Computed values

DFT (PBEsol) predicts that the Σ37 (750)[001] symmetric tilt grain boundary in fcc Rh (remark: the same calculation in r2SCAN missed its lab check) has a grain boundary energy of 1.638 J/m². RPBE//rev-vdW-DF2 gives AlCpCl2 adsorbed on Al-terminated θ-CuAl2(001) (remark: the same calculation in rev-vdW-DF2 missed its lab check on binding energies) a harmonic free energy of adsorption at 10 Pa (200 °C) of 0.48 eV, a harmonic free energy of adsorption at 10 Pa (300 °C) of 0.74 eV and a harmonic free energy of adsorption at 10 Pa (400 °C) of 0.99 eV.